Within hybrid DFT (HSE06), Y on Zr's site next to Y on Zr's site in monoclinic ZrO2 (space group P21/c) (charge -1, spin 1/2, about C1 symmetry, nucleus: Zr with 7 O at 2.06 to 2.24 Å, 2.12 Å from the atom with the most spin) (remark: this charge is never the stable one; the isotropic part lacks core polarization) is found to have a Zr-91 spin-dipolar hyperfine constant A_dip (A∥ = A_iso + 2A_dip) of 0.60 MHz.
Within DD-PBE0 on HSE06 geometries, W on Hf's site next to a vacancy of O in HfZrO4 (space group Pc) (polar orthorhombic phase, Hf and Zr in alternate (001) planes, charge 0, spin 1, on the O site with 2 Hf and 2 Zr at a mean 2.19 Å, about C1 symmetry, nucleus: Zr with 7 O at 2.04 to 2.29 Å, 3.46 Å from the atom with the most spin) (remark: hardly checked against measurements for such a metal; the isotropic part lacks core polarization) is found to have a Zr-91 spin-dipolar hyperfine constant A_dip (A∥ = A_iso + 2A_dip) of -0.33 MHz.